Computed values

When I2Zr in Pnma is calculated with vdW-DF3-opt2, the net magnetic moment μ is 0.0 μ_B/atom.